Computed values

Q: What does r2SCAN meta-GGA give for Ba2Mg4Zn3Ga (P-4m2)?
A: The theoretical density is 4.02 g/cc.

Q: What does r2SCAN+U give for Sr6MnO8 (Fm-3m)?
A: The n-type DOS effective mass is 1.6 m_0, the effective DOS Nc (T = 300 K) is 4.9e+19 cm^-3, the energy separation to the next conduction band of the same spin is 0.20 eV, the hole effective mass is 1.7 m_0, the mdh* is 3.2 m_0 and the effective density of states at the valence band edge at 300 K is 1.4e+20 cm^-3.

Q: What does r2SCAN meta-GGA give for ordered Ca3Ga0.5Al0.5 (I4/mmm)?
A: The absorptive part of the interband relative permittivity at 3 eV is 4.6 and the absorptive part of the interband relative permittivity at 5 eV is 3.5.

Q: What does r2SCAN meta-GGA give for Nb6RhPd (Pm-3)?
A: The elastic constant C11 is 373 GPa, the elastic constant C12 is 120 GPa and the elastic constant C44 is 63.8 GPa.

Q: What does r2SCAN meta-GGA give for Nb6MoCr (I4/mmm)?
A: The intensity reflection coefficient at 450 nm is 58 %, the intensity reflection coefficient at 550 nm is 59 %, the intensity reflection coefficient at 633 nm is 59 % and the intensity reflection coefficient at 650 nm is 59 %.

Q: What does r2SCAN+rVV10 shifted to the HSE06 gap give for Sn3PS4Cl3 (R3)?
A: The optical absorption edge at 1 μm⁻¹ (direct transitions only) is 3.42 eV, the theoretical absorption onset energy minus bandgap is 0.31 eV, the optical absorption edge at 10 μm⁻¹ (direct transitions only) is 3.45 eV, the absorption coefficient at 589 nm from direct transitions is 0.00 per μm and the photovoltaic efficiency limit of a 0.5 μm film from direct optical transitions is 1.4 %.

Task: estimate the r2SCAN meta-GGA result for SrZnF4 (P2_1/c).
Answer: elastic constant C44 44.2 GPa, elastic constant C55 21.5 GPa, elastic constant C66 12.6 GPa, elastic constant C15 -6.2 GPa, elastic constant C25 -5.8 GPa and elastic constant C35 -9.7 GPa

Q: What does r2SCAN meta-GGA give for SrCu5P2 (Immm)?
A: The absorptive part of the interband relative permittivity at 0.5 eV is 31, the absorptive part of the interband relative permittivity at 0.75 eV is 29, the absorptive part of the interband relative permittivity at 1 eV is 15, the absorptive part of the interband relative permittivity at 1.25 eV is 7.9, the absorptive part of the interband relative permittivity at 1.5 eV is 6.0 and the absorptive part of the interband relative permittivity at 2 eV is 5.8.

Q: What does r2SCAN meta-GGA give for Pd8Pt2In (C2/m)?
A: The In 5p electron count per atom (filled states) is 1.9 and the occupied In 5p band centre relative to EF is -3.70 eV.

Task: estimate the r2SCAN meta-GGA result for Sr2Pd6SiP (R-3m).
Answer: shortest Pd–P distance 2.34 Å, shortest Pd–Si distance 2.40 Å and shortest Sr–Pd distance 3.23 Å

Q: What does r2SCAN meta-GGA give for Y6SbS5 (C2/m)?
A: The absorptive part of the interband relative permittivity at 3 eV is 3.9 and the absorptive part of the interband relative permittivity at 5 eV is 4.8.

Task: estimate the r2SCAN+rVV10 result for C10H28Cl4P4Si (P-1).
Answer: Si 3p electron count per atom (filled states) 2.2, C 2p electron count per atom (filled states) 3.6, carbon 2p band centre (filled states only, valence band top at zero) -4.79 eV, P 3p electron count per atom (filled states) 2.9, H 1s electron count per atom (filled states) 0.6 and hydrogen 1s band centre (filled states only, valence band top at zero) -4.95 eV

Task: estimate the r2SCAN+U shifted to the HSE06 gap result for Na3NiIn2O6 (C2/m).
Answer: RI at 589 nm (close to the ab-plane normal) 1.99, principal refractive index at 589 nm (6° from b) 2.16 and 589 nm refractive index along an indicatrix axis inclined at 11° to a 2.43

Q: What does r2SCAN meta-GGA give for Hf4CuGaC2 (P-6m2)?
A: The principal EFG component Vzz at the Cu site is -5.19 ×10²¹ V/m², the quadrupole asymmetry parameter for copper is 0.00, the Cu NQCC (absolute value) is 27.6 MHz, the highest NQR transition frequency for Cu is 13.8 MHz, the principal EFG component Vzz at the Ga site is -16.5 ×10²¹ V/m² and the quadrupole asymmetry parameter for gallium is 0.00.

Q: What does r2SCAN meta-GGA give for Ca2IrInC (P4/mmm)?
A: The absorption cross section per particle volume (C_abs/V) for a small sphere immersed in water, 400 to 700 nm is 21 μm²/μm³ and the absorption cross section per particle volume (C_abs/V) for a small sphere immersed in water, 700 to 1350 nm is 7.8 μm²/μm³.

Task: estimate the r2SCAN meta-GGA result for SnVS2 (R-3m).
Answer: real part of the relative permittivity at 633 nm 0.72 and ε2 at 633 nm 6.9